Simulation summary

According to r2SCAN+rVV10, a free-standing Hf0.5Zr0.5O2 slab (parent phase: polar orthorhombic Pca21, orientation: (101), cation layers: 8) (polar axis c, Hf and Zr in alternate planes, with 3 NH3 taken up on each face per 37 Å² cell) (remark: not checked against measurements; it may have no barrier to the lower form; only metastable) has a mean cation Bader charge in cation layer 1 (counted from the polarization's positive face) of 2.62 e, a mean cation Bader charge in cation layer 2 (counted from the polarization's positive face) of 2.66 e, a mean cation Bader charge in cation layer 3 (counted from the polarization's positive face) of 2.67 e, a mean cation Bader charge in cation layer 4 (counted from the polarization's positive face) of 2.67 e, a mean cation Bader charge in cation layer 5 (counted from the polarization's positive face) of 2.67 e and a mean cation Bader charge in cation layer 6 (counted from the polarization's positive face) of 2.68 e.

At the r2SCAN+rVV10 level, a free-standing wurtzite (P6_3mc) ZnO(0001) slab with 6 cation layers (2×2 cell, with 1 × (OH⁻ added on the positive face and H⁺ added on the negative face) per 36 Å² cell) (remark: not checked against measurements) shows a mean cation Bader charge in cation layer 1 (counted from the polarization's positive face) of 1.24 e, a mean cation Bader charge in cation layer 2 (counted from the polarization's positive face) of 1.26 e, a mean cation Bader charge in cation layer 3 (counted from the polarization's positive face) of 1.27 e, a mean cation Bader charge in cation layer 4 (counted from the polarization's positive face) of 1.27 e, a mean cation Bader charge in cation layer 5 (counted from the polarization's positive face) of 1.27 e and a mean cation Bader charge in cation layer 6 (counted from the polarization's positive face) of 1.29 e.